Q: What does vdW-DF give for monoclinic ordered Ta$_{1.5}$Nb$_{0.5}$O$_{5}$ (Cm, #8) (remark: doubtful)?
A: The m$_{e}$* is 0.46 m_e.